Calculated properties

Experiment gives RbI (Fm-3m) an electron mass of 0.72 m_e (polaron mass, cyclotron resonance). When rock-salt RbI [Fm-3m] is calculated with DFT-PBEsol, the me* is 0.31 m_e. We ran DFT-PBE on germanium(IV) nitride [P31c, No. 159] (-1% uniaxial deformation along [0001]) and found that its me* is 0.24 m_e. When NaPbI3 [Pm-3m] is calculated with MS2, the me* is 0.16 m_e. When ordered Ga₀.₅Al₀.₅As [Cm, No. 8] (+1% (001) biaxial strain) is calculated with DFT-r2SCAN, the me* is 0.12 m_e. We ran r2SCAN+D4 on SrMgO₂ [Pnma, No. 62] and found that its me* is 0.38 m_e. When BeSO4 [F-43m] is calculated with revPBE, the me* is 0.45 m_e. When TiSiO4 [Cmmm] is calculated with DFT (LDA), the me* is 0.81 m_e. When ilmenite-type magnesium metagermanate [R3̄, No. 148] is calculated with DFT-r2SCAN, the me* is 0.36 m_e. When GeSi₂N₄ [Pm, No. 6] (-1.5% (100) biaxial strain) is calculated with DFT-PBE, the me* is 0.41 m_e. We ran optB88-vdW on PbGe₃S₄ [Pm, No. 6] (in the PbGe₃Se₄ lattice) and found that its me* is 0.38 m_e. We ran DFT-PBEsol on AlBi₂FeO₆ [R3, No. 146] (remark: doubtful) and found that its me* is 5.44 m_e. We ran r2SCAN+D3(BJ)-ATM on NbSe₂Br₂ [C2/m, No. 12] (ε_biax = +3.6% in the (001) plane, all other strains zero) and found that its me* is 0.65 m_e. When Pb₂AsVO₆ [Amm2, No. 38] is calculated with SCAN (remark: doubtful), the me* is 2.33 m_e. When HfWO₅ [I4mm, No. 107] is calculated with DFT-PBE, the me* is 0.46 m_e. When MgHfTiO₅ [Amm2, No. 38] (-1.2% uniaxial deformation along [001]) is calculated with DFT-PBEsol (remark: doubtful), the me* is 3.01 m_e. When cubic perovskite lead metastannate (in the CaSnO₃ lattice) is calculated with DFT-PBEsol, the me* is 0.27 m_e. When Ag₃Cu₃N₂ [P4̄m2, No. 115] (+0.75% uniaxial deformation along [110]) is calculated with DFT (LDA), the me* is 0.62 m_e. We ran PBE+D3(BJ) on ordered WSe₀.₂₅S₁.₇₅ [Cm, No. 8] (-3% (100) biaxial strain) (remark: doubtful) and found that its me* is 0.42 m_e. When Cs2NaBiBr6 [Fm-3m] is calculated with DFT-PBEsol, the me* is 0.41 m_e. We ran DFT-PBEsol on In3P2As [I-4m2] (remark: doubtful: the gap is so narrow that the bands may be inverted) and found that its me* is 0.02 m_e. We ran DFT-PBEsol on InGa₃Al₂N₆ [Cm, No. 8] (ε_biax = +3% in the (010) plane, all other strains zero) and found that its me* is 0.16 m_e. When VCoSi [F4̄3m, No. 216] is calculated with DFT (LDA), the me* is 0.32 m_e. We ran rev-vdW-DF2 on WMoS₂Se₂ [Pm, No. 6] (ε_biax = +2% in the (001) plane, all other strains zero) and found that its me* is 0.72 m_e. When BaPbTi2O6 [P4/mmm] is calculated with DFT-PBE (remark: doubtful), the me* is 0.67 m_e. We ran DFT-r2SCAN on copper(I) tetrachloroaluminate [P2/m, No. 10] and found that its me* is 0.49 m_e. When ScGaO₃ [C2/m, No. 12] (-1% uniaxial deformation along [100]) is calculated with DFT-PBEsol, the me* is 0.43 m_e. We ran optB88-vdW on a sheet of Pb3Ge5S3Se5 and found that its me* is 0.48 m_e. We ran rVV10 on SrSnO₂ [P4mm, No. 99] and found that its me* is 0.73 m_e. When Al2AsP [R3m] is calculated with DFT-PBE, the me* is 0.32 m_e. When strontium magnesium tungstate [Fm3̄m, No. 225] is calculated with DFT-PBE (remark: doubtful), the me* is 1.08 m_e. We ran DFT-PBE on NaLiTaNbO₆ [C2, No. 5] (+2% (100) biaxial strain) (remark: doubtful: the result may have an error that comes from the set-up or the analysis) and found that its me* is 3.14 m_e. We ran DFT-PBEsol on HfSn3O8 [P2/m] (on the lattice of HfTi3O8) and found that its me* is 0.32 m_e.